Cs2CrCl4F2 (space group C2/m) by r2SCAN+U+rVV10 => 5p orbital population per Cs atom (occupied states) 6.0, DOS-weighted average of E − E_VBM over occupied Cs 5p states -5.98 eV, 3d orbital population per Cr atom (occupied states) 4.0, DOS-weighted average of E − E_VBM over occupied Cr 3d states -2.90 eV, 3p orbital population per Cl atom (occupied states) 5.5, DOS-weighted average of E − E_VBM over occupied Cl 3p states -1.32 eV
monoclinic K2AcBiTe4 (space group P2/m) by r2SCAN+rVV10 => 3p orbital population per K atom (occupied states) 6.0, DOS-weighted average of E − E_VBM over occupied K 3p states -13.39 eV, 6s orbital population per Bi atom (occupied states) 2.0, DOS-weighted average of E − E_VBM over occupied Bi 6s states -10.18 eV, 6p orbital population per Bi atom (occupied states) 2.4, 6d orbital population per Ac atom (occupied states) 1.9
monoclinic KTlSO4 (space group P2_1/m) by r2SCAN => 3p orbital population per S atom (occupied states) 1.2, DOS-weighted average of E − E_VBM over occupied S 3p states -5.64 eV, 2p orbital population per O atom (occupied states) 4.9, DOS-weighted average of E − E_VBM over occupied O 2p states -2.40 eV
triclinic C26H20N2O8 (space group P-1) by r2SCAN+rVV10 => 2p orbital population per C atom (occupied states) 2.7, DOS-weighted average of E − E_VBM over occupied C 2p states -4.54 eV, 1s orbital population per H atom (occupied states) 0.7, DOS-weighted average of E − E_VBM over occupied H 1s states -5.69 eV, 2p orbital population per O atom (occupied states) 4.7, DOS-weighted average of E − E_VBM over occupied O 2p states -3.44 eV
cubic BaAl2 (space group Fd-3m) by r2SCAN => 5p orbital population per Ba atom (occupied states) 5.9, occupied Ba 5p band center relative to the Fermi level -13.57 eV, 3p orbital population per Al atom (occupied states) 2.5, occupied Al 3p band center relative to the Fermi level -2.28 eV
trigonal Li3HF2 (space group P3m1) by r2SCAN => 1s orbital population per H atom (occupied states) 1.6, DOS-weighted average of E − E_VBM over occupied H 1s states -0.76 eV, 2p orbital population per F atom (occupied states) 5.8, DOS-weighted average of E − E_VBM over occupied F 2p states -3.88 eV
orthorhombic Rb5NbS4F2 (space group Amm2) by r2SCAN+rVV10 => 4p orbital population per Rb atom (occupied states) 6.0, DOS-weighted average of E − E_VBM over occupied Rb 4p states -9.79 eV, 4d orbital population per Nb atom (occupied states) 3.8, DOS-weighted average of E − E_VBM over occupied Nb 4d states -2.11 eV, 3p orbital population per S atom (occupied states) 4.8, DOS-weighted average of E − E_VBM over occupied S 3p states -1.18 eV
monoclinic AgPbAsTe3 (space group P2_1/m) by r2SCAN+rVV10 => 5p orbital population per Te atom (occupied states) 4.3, DOS-weighted average of E − E_VBM over occupied Te 5p states -2.40 eV
Y4Mg3Ag (space group P4/mmm) by r2SCAN => 4d orbital population per Y atom (occupied states) 2.4, occupied Y 4d band center relative to the Fermi level -1.24 eV, 4d orbital population per Ag atom (occupied states) 9.7, occupied Ag 4d band center relative to the Fermi level -5.17 eV
trigonal BiAuSe (space group P3m1) by r2SCAN+rVV10 => 4p orbital population per Se atom (occupied states) 4.6, occupied Se 4p band center relative to the Fermi level -3.48 eV
ScRuSn (space group I4/mmm) by r2SCAN => 5p orbital population per Sn atom (occupied states) 3.0, occupied Sn 5p band center relative to the Fermi level -2.59 eV
rhombohedral C15H24Cl2FeN24O8 (space group R3) by r2SCAN+rVV10 => 3d orbital population per Fe atom (occupied states) 6.6, DOS-weighted average of E − E_VBM over occupied Fe 3d states -0.64 eV, 2p orbital population per C atom (occupied states) 2.7, DOS-weighted average of E − E_VBM over occupied C 2p states -6.20 eV, 2p orbital population per O atom (occupied states) 4.7, DOS-weighted average of E − E_VBM over occupied O 2p states -3.74 eV
monoclinic LiCmP4O12 (space group C2/c) by r2SCAN => 2p orbital population per O atom (occupied states) 5.0, DOS-weighted average of E − E_VBM over occupied O 2p states -3.43 eV
hexagonal WCo2RuP4 (space group P-6m2) by r2SCAN => 5d orbital population per W atom (occupied states) 5.2, occupied W 5d band center relative to the Fermi level -3.72 eV, 3d orbital population per Co atom (occupied states) 8.0, occupied Co 3d band center relative to the Fermi level -2.43 eV, 4d orbital population per Ru atom (occupied states) 7.3, occupied Ru 4d band center relative to the Fermi level -3.52 eV
triclinic PdC8O2N2H10I2 (space group P-1) by r2SCAN+rVV10 => 2p orbital population per N atom (occupied states) 3.0, DOS-weighted average of E − E_VBM over occupied N 2p states -6.58 eV, 1s orbital population per H atom (occupied states) 0.7, DOS-weighted average of E − E_VBM over occupied H 1s states -6.59 eV, 4d orbital population per Pd atom (occupied states) 9.0, DOS-weighted average of E − E_VBM over occupied Pd 4d states -2.08 eV
ZnMnAl4Se8 (space group C2) by r2SCAN => 3d orbital population per Zn atom (occupied states) 10, DOS-weighted average of E − E_VBM over occupied Zn 3d states -6.32 eV, 3d orbital population per Mn atom (occupied states) 5.3, DOS-weighted average of E − E_VBM over occupied Mn 3d states -2.41 eV, 3p orbital population per Al atom (occupied states) 1.7, 4p orbital population per Se atom (occupied states) 4.7
Ba6Pt2N (space group P21/c) by r2SCAN => 5p orbital population per Ba atom (occupied states) 6.0, occupied Ba 5p band center relative to the Fermi level -14.12 eV, 5d orbital population per Pt atom (occupied states) 9.5, occupied Pt 5d band center relative to the Fermi level -2.76 eV, 2p orbital population per N atom (occupied states) 4.7, occupied N 2p band center relative to the Fermi level -1.99 eV
Cs2PaNpSe6 (space group Fm-3m) by r2SCAN+rVV10 => 5f orbital population per Np atom (occupied states) 4.0, occupied Np 5f band center relative to the Fermi level -0.98 eV, 4p orbital population per Se atom (occupied states) 4.4, occupied Se 4p band center relative to the Fermi level -1.77 eV
C14H14Cl2N2O4Zn (space group C2/c) by r2SCAN+rVV10 => 2p orbital population per N atom (occupied states) 4.1, DOS-weighted average of E − E_VBM over occupied N 2p states -6.18 eV, 1s orbital population per H atom (occupied states) 0.6, DOS-weighted average of E − E_VBM over occupied H 1s states -6.20 eV, 3d orbital population per Zn atom (occupied states) 10, DOS-weighted average of E − E_VBM over occupied Zn 3d states -5.58 eV
CsInPu2Cl8 (space group P2/m) by r2SCAN+U => 5p orbital population per Cs atom (occupied states) 6.0, DOS-weighted average of E − E_VBM over occupied Cs 5p states -7.18 eV, 5s orbital population per In atom (occupied states) 1.9, DOS-weighted average of E − E_VBM over occupied In 5s states -2.08 eV, 5p orbital population per In atom (occupied states) 0.6, 6d orbital population per Pu atom (occupied states) 1.7
C8H24Cl4N2Pb (space group Cmc21) by r2SCAN+rVV10 => 6p orbital population per Pb atom (occupied states) 1.0, DOS-weighted average of E − E_VBM over occupied Pb 6p states -2.87 eV, 2p orbital population per C atom (occupied states) 3.1, DOS-weighted average of E − E_VBM over occupied C 2p states -4.59 eV, 3p orbital population per Cl atom (occupied states) 5.6, DOS-weighted average of E − E_VBM over occupied Cl 3p states -1.90 eV
Sc2(TeO3)3 (space group P21/c) by r2SCAN => 3d orbital population per Sc atom (occupied states) 1.1, DOS-weighted average of E − E_VBM over occupied Sc 3d states -3.01 eV, 5s orbital population per Te atom (occupied states) 1.3, DOS-weighted average of E − E_VBM over occupied Te 5s states -7.81 eV, 5p orbital population per Te atom (occupied states) 1.9, DOS-weighted average of E − E_VBM over occupied Te 5p states -4.06 eV
tetragonal Sr2MgCu4Ge3 (space group P-4m2) by r2SCAN => 3d orbital population per Cu atom (occupied states) 9.8, occupied Cu 3d band center relative to the Fermi level -3.25 eV, 4s orbital population per Ge atom (occupied states) 1.6, occupied Ge 4s band center relative to the Fermi level -8.55 eV, 4p orbital population per Ge atom (occupied states) 3.7, occupied Ge 4p band center relative to the Fermi level -2.62 eV
orthorhombic KMg3In2 (space group Immm) by r2SCAN => 3p orbital population per K atom (occupied states) 6.0, occupied K 3p band center relative to the Fermi level -15.07 eV, 5s orbital population per In atom (occupied states) 1.6, occupied In 5s band center relative to the Fermi level -5.26 eV, 5p orbital population per In atom (occupied states) 3.3, occupied In 5p band center relative to the Fermi level -1.64 eV